Compound & Space group & System & Method & Remark & Result \\
\hline
Lu3HfV4O12 & P21/m & - & r²SCAN+U & - & formation energy -3.21 eV atom⁻¹ \\
HgW$_2$S$_4$ & No. 155 & - & HSE06 & - & calculated band gap 0.00 eV \\
MgCdSn$_2$As$_4$ & No. 82 & - & r²SCAN & - & bulk modulus 54 GPa \\
In$_4$GeS$_4$ & No. 205 & - & HSE06 & - & formation energy -0.58 eV atom⁻¹ \\
Na$_3$CrO$_4$ & No. 111 & He interstitial defect & r²SCAN & in a cell of 16 atoms, sensitive to the k-mesh & interstitial helium binding energy -0.23 eV \\
BeAu$_2$O$_3$(OH)F & No. 63 & - & r²SCAN+rVV10 & - & bulk modulus 95 GPa \\
RbSc$_7$Ta$_2$B$_{16}$O$_2$ & No. 166 & - & r²SCAN+rVV10 & - & bulk modulus 200 GPa \\
Cs2HfO3 & P63/mcm & - & HSE06 & - & V/N 18.7 Å^3/atom \\